First-principles data

Formula, Symmetry, System, Functional, Result
orthorhombic EuSe4Y2, "Pnma, #62", -, r2SCAN+rVV10, avg. Bader charge (Eu) 1.49 e; avg. Bader charge (Y) 1.96 e; avg. Bader charge (Se) -1.35 e
monoclinic Al8Ir2Zn, "C2/m, #12", 193Ir Mössbauer spectrum, DFT-r2SCAN, chemical isomer shift of Ir relative to iridium metal 0.59 mm/s